{"compound": "fluorine incorporated in place of oxygen in an amorphous InGaZnO4 network quenched at 270 kelvin per picosecond", "system": "parent site O, CN = 3: Ga 1.80 Å, In 2.16 Å, In 2.17 Å, Fermi level: CBM, references: ½F2, ½O2", "method": "HSE06 (relaxed in HSE06)", "remark": "a learned potential made the glass; not checked against measurements; one site in one model", "energy required to form the defect in charge state +1 [eV]": -0.35, "energy required to form the defect in charge state -1 [eV]": 0.05}
{"compound": "AlBr2Cl(ads) → AlBrCl(ads) + Br(ads) on Al-terminated Al3Ti(110)", "method": "r2SCAN+rVV10//rev-vdW-DF2", "remark": "the same calculation in rev-vdW-DF2 missed its lab check", "energy barrier for the surface reaction from the adsorbed initial state [eV]": 0.15, "transition-state level on the energy profile, with the gas-phase reactant as zero [eV]": -2.08}
{"compound": "gaseous MoO2Cl(OMe)", "system": "name: chloro(methoxo)dioxomolybdenum", "method": "ωB97M-V without VV10//ωB97X-D3(BJ)", "remark": "not checked against measurements", "static isotropic electronic polarizability α_iso [Å^3]": 11.2}
{"compound": "a-InGaO (In:Ga = 1:1)", "system": "O atom (bonded to 3 Ga; 3.07 Å from the defect) at interstitial H (charge -1; as a hydroxyl; nearest metals Ga at 2.4 Å, Ga at 2.5 Å, Ga at 2.5 Å, Ga at 2.8 Å and In at 2.9 Å)", "method": "HSE06 on r2SCAN geometries", "remark": "such values missed their lab check; a learned potential made the glass; it may ionize in a larger cell; metals trap two of the electrons, and in HSE06 such forms are almost never as stable as charge +1; includes a lasting rearrangement of the glass", "¹⁷O QCC (C_Q) [MHz]": 4.63}
{"compound": "β-Si3N4(0001) with NH2 and NH coverages of 6.0 and 6.0 nm⁻²", "system": "band of the antisymmetric C-H stretch of CH3 bonded to N (the 3rd highest in wavenumber of 3 such; 4 modes per cell) at the reacting site after the step N-H* + HfCp(NMe2)3 → N-Hf(C5H5)(NMe2)2* + HNMe2, computational cell 1.5 nm² in area", "method": "DFT-PBEsol", "remark": "not checked against measurements; the product may have lower forms; rough, from few k-points", "infrared band strength per cell, summed over the two in-plane axes [km/mol]": 250}
{"compound": "the gas-phase dissociative electron attachment e⁻ + InCl(PH3) → In(PH3)⁻ + Cl", "method": "CCSD(T)//ωB97X-D3(BJ)", "remark": "not checked against measurements", "reaction threshold energy from thermochemistry at 0 K [eV]": 4.12}
{"compound": "GaN (wurtzite), La content 16.7% of cation sites", "system": "film orientation (0001), +3% biaxial strain, single quasi-random Ga40La8N48 supercell, mono-domain", "method": "DFT-PBEsol", "remark": "not checked against measurements", "stress-form piezoelectric constant (e33) [C m⁻²]": 1.35, "stress-form piezoelectric constant (e31) [C m⁻²]": -0.31, "stress-form piezoelectric constant (e15) [C m⁻²]": -0.26, "substrate-clamped piezoelectric coefficient (e31,f) [C m⁻²]": -0.78}
{"compound": "the reaction CNH* → NH* + C* on Al-terminated Al3Ta(110)", "method": "optB88-vdW//rev-vdW-DF2", "remark": "the same calculation in rev-vdW-DF2 missed its lab check", "energy barrier for the surface reaction from the adsorbed initial state [eV]": 0.71}
{"compound": "8-formula-unit perovskite SrTiO3 cell containing 2 La in place of Sr and 1 vacant Sr site", "system": "minimum-energy configuration among those sampled, fully optimized, P-4m2 symmetry, a ≤ b ≤ c in pseudocubic notation", "method": "PBEsol on r2SCAN+rVV10 geometries", "remark": "not checked against measurements", "site-averaged aa component of the Ti Born effective charge tensor [e]": 7.14, "site-averaged b-axis Born effective charge of titanium [e]": 7.14, "average dynamical effective charge of titanium in the c direction [e]": 7.10, "site-averaged aa component of the O Born effective charge tensor [e]": -3.25, "site-averaged b-axis Born effective charge of oxygen [e]": -3.25, "average dynamical effective charge of oxygen in the c direction [e]": -3.27}
{"compound": "elementary step CHC(O)O* + O* → CC(O)O* + OH* on Ru(10-15)", "method": "r2SCAN+rVV10//rev-vdW-DF2", "remark": "not checked against measurements", "reaction energy for separately adsorbed reactants and products [eV]": -0.21}
{"compound": "pair of neutral Y and Hg atoms in vacuum", "system": "lowest potential curve found, separated-atom asymptote set to zero", "method": "scalar-relativistic Hartree-Fock", "remark": "not checked against measurements", "interaction energy at a separation of 1.4 Å [eV]": 52.48, "interaction energy at a separation of 1.5 Å [eV]": 36.51, "interaction energy at a separation of 1.6 Å [eV]": 25.78, "interaction energy at a separation of 1.8 Å [eV]": 13.30, "interaction energy at a separation of 2 Å [eV]": 7.040, "interaction energy at a separation of 2.2 Å [eV]": 3.785}
{"compound": "aqueous-phase [Cu(C2H6O7P2)(H2O)]−", "system": "distorted T-shaped, singlet, ligand bound by 2 phosphoryl O, protonated at alcohol O and phosphoryl O ×2; ligand, in any protonation state: 1-hydroxyethane-1,1-diphosphonate", "method": "ωB97M-V/SMD//B3LYP-D4 with no outer waters", "lowest Wiberg bond order from Cu to the ligand's phosphoryl O": 0.07, "highest Wiberg bond order from Cu to the ligand's phosphoryl O": 0.21, "copper–water Wiberg bond order (WBO)": 0.17}